At the r2SCAN+rVV10 level, orthorhombic Mg2Cr2S5 [No. 36] (remark: the magnetic order is undecided) shows a net spin moment of 0.7 Bohr magnetons per atom. According to DFT (r2SCAN), YScVFe3 [P63mc] has a net spin moment of 0.4 Bohr magnetons per atom. According to r2SCAN+rVV10, rock-salt ZrO [Fm-3m] has a net spin moment of 0.0 Bohr magnetons per atom. At the DFT (r2SCAN) level, rhombohedral ZrTa4Mn5 [No. 166] shows a net spin moment of 0.0 Bohr magnetons per atom. At the r2SCAN+rVV10 level, hexagonal LiZnSb [P63mc] shows a net spin moment of 0.0 Bohr magnetons per atom. At the DFT (r2SCAN) level, ZrMnSi [Pnma] shows a net spin moment of 0.0 Bohr magnetons per atom. According to r2SCAN+rVV10, LaAgSb2O5 [P21/c] has a net spin moment of 0.0 Bohr magnetons per atom. At the DFT (r2SCAN) level, Nb [Pm-3n] shows a net spin moment of 0.0 Bohr magnetons per atom.